DFT results

## orthorhombic Ga₅Sb₃Se₃ (Pmm2)
HSE06 results
G_VRH: 21.94 GPa
Hill Young's modulus EH: 55.00 GPa
Poisson's ratio (Voigt–Reuss–Hill average): 0.254
longitudinal acoustic velocity (polycrystalline average): 3.623 km/s
transverse elastic wave velocity in the polycrystal: 2.081 km/s
ΘD (elastic): 225.7 K

## Ta3IrRu3Al (I4mm)
PET-OMat-S (machine-learned potential) results
G_VRH: 73.65 GPa
Hill Young's modulus EH: 199.7 GPa
maximum zone-centre phonon frequency ω_max of the modelled cell: 340.5 1/cm
Poisson's ratio (Voigt–Reuss–Hill average): 0.356
longitudinal acoustic velocity (polycrystalline average): 4.801 km/s
transverse elastic wave velocity in the polycrystal: 2.271 km/s

## Hf3Zr5N8 (P3m1)
PET-MAD-S 1.6 (machine-learned potential) results
G_VRH: 170.9 GPa
Hill Young's modulus EH: 411.0 GPa
elastic modulus C11: 468.7 GPa
elastic modulus C12: 95.73 GPa
elastic modulus C13: 106.0 GPa
elastic modulus C33: 519.3 GPa

## orthorhombic ordered Cd₀.₇₅Zn₀.₂₅O (Cmmm)
MACE-MPA-0 (machine-learned potential) results
G_VRH: 42.31 GPa
Hill Young's modulus EH: 112.7 GPa
Poisson's ratio (Voigt–Reuss–Hill average): 0.332
longitudinal acoustic velocity (polycrystalline average): 4.716 km/s
transverse elastic wave velocity in the polycrystal: 2.364 km/s
ΘD (elastic): 337.5 K

## Mg2B (P-3m1)
PET-OMat-S (machine-learned potential) results
G_VRH: 41.95 GPa
Hill Young's modulus EH: 102.4 GPa
elastic modulus C11: 169.4 GPa
elastic modulus C12: 28.29 GPa
elastic modulus C13: 15.88 GPa
elastic modulus C33: 106.2 GPa

## triclinic Co₂PdPt (P1̄)
PET-OMat-S (machine-learned potential) results
G_VRH: 67.11 GPa
Hill Young's modulus EH: 179.2 GPa
maximum zone-centre phonon frequency ω_max of the modelled cell: 257.6 1/cm
Poisson's ratio (Voigt–Reuss–Hill average): 0.335
longitudinal acoustic velocity (polycrystalline average): 4.565 km/s
transverse elastic wave velocity in the polycrystal: 2.273 km/s

## monoclinic Ca₂Hf₃O₈ (C2/m)
MACE-MPA-0 (machine-learned potential) results
G_VRH: 50.22 GPa
Hill Young's modulus EH: 132.0 GPa
Poisson's ratio (Voigt–Reuss–Hill average): 0.314
longitudinal acoustic velocity (polycrystalline average): 5.298 km/s
transverse elastic wave velocity in the polycrystal: 2.757 km/s
ΘD (elastic): 377.8 K

## CoPt2Ni4 (R3m)
SevenNet-l3i5 (machine-learned potential) results
G_VRH: 72.32 GPa
Hill Young's modulus EH: 195.9 GPa
elastic modulus C11: 343.1 GPa
elastic modulus C12: 179.5 GPa
elastic modulus C13: 153.1 GPa
elastic modulus C33: 362.4 GPa